Simulation summary

HSE06 predicts that Rb2Ba6Sb5HO in I4/mcm has an ε$_∞$ of 6.78, a RI of 2.60, a birefringence δ of 0.268, a sub-bandgap reflectance of 0.198 and an electronic polarizability α$_e$ of 85.8 Å³ per formula unit. r2SCAN predicts that Pb$_3$Ga$_3$SbSi$_2$O$_{14}$ in No. 150 (remark: has imaginary modes) has an ε$_∞$ of 3.93, a RI of 1.98, a birefringence δ of 0.016, a sub-bandgap reflectance of 0.109, an electronic polarizability α$_e$ of 36.4 Å³ per formula unit and a highest longitudinal-optic (LO) polar mode frequency of 1006 cm-1. HSE06 gives LiHoS$_2$ in No. 166 an ε$_∞$ of 5.20, a RI of 2.28, a birefringence δ of 0.183, a sub-bandgap reflectance of 0.152 and an electronic polarizability α$_e$ of 11.2 Å³ per formula unit. r2SCAN predicts that FeAsSe in No. 14 has an ε$_∞$ of 23.0, a phonon contribution to the static permittivity of 10.4, a RI of 4.80, a birefringence δ of 0.062, a sub-bandgap reflectance of 0.429 and an electronic polarizability α$_e$ of 9.89 Å³ per formula unit. r2SCAN predicts that Ag$_2$HgGeSeS$_3$ in No. 8 has an ε$_∞$ of 8.50, a phonon contribution to the static permittivity of 6.30, a RI of 2.92, a birefringence δ of 0.132, a sub-bandgap reflectance of 0.239 and an electronic polarizability α$_e$ of 32.6 Å³ per formula unit. r2SCAN predicts that Mg$_2$AlVO$_6$ in No. 146 has an ε$_∞$ of 4.89, a phonon contribution to the static permittivity of 15.9, a RI of 2.21, a birefringence δ of 0.004, a sub-bandgap reflectance of 0.142 and an electronic polarizability α$_e$ of 12.8 Å³ per formula unit. HSE06 predicts that KCrS$_2$ in No. 166 has an ε$_∞$ of 5.87, a RI of 2.42, a birefringence δ of 0.518, a sub-bandgap reflectance of 0.173 and an electronic polarizability α$_e$ of 12.1 Å³ per formula unit. HSE06 predicts that Sr$_4$Al$_6$O$_{12}$Te in No. 217 has an ε$_∞$ of 2.84, a RI of 1.68, a birefringence δ of 0.000, a sub-bandgap reflectance of 0.065 and an electronic polarizability α$_e$ of 37.6 Å³ per formula unit. HSE06 predicts that BaSr(SO$_4$)$_2$ in No. 164 has an ε$_∞$ of 2.30, a RI of 1.52, a birefringence δ of 0.009, a sub-bandgap reflectance of 0.042 and an electronic polarizability α$_e$ of 14.7 Å³ per formula unit. HSE06 gives CaNi$_2$F$_6$ in No. 162 an ε$_∞$ of 2.21, a RI of 1.49, a birefringence δ of 0.036, a sub-bandgap reflectance of 0.038 and an electronic polarizability α$_e$ of 7.83 Å³ per formula unit. r2SCAN gives AgSnSeF in No. 129 (remark: has imaginary modes) an ε$_∞$ of 10.4, a RI of 3.22, a birefringence δ of 0.696, a sub-bandgap reflectance of 0.277, an electronic polarizability α$_e$ of 14.1 Å³ per formula unit and a highest longitudinal-optic (LO) polar mode frequency of 339 cm-1. HSE06 gives MgAlO(AsO4) in C2/c an ε$_∞$ of 2.90, a RI of 1.70, a birefringence δ of 0.048, a sub-bandgap reflectance of 0.067 and an electronic polarizability α$_e$ of 8.29 Å³ per formula unit.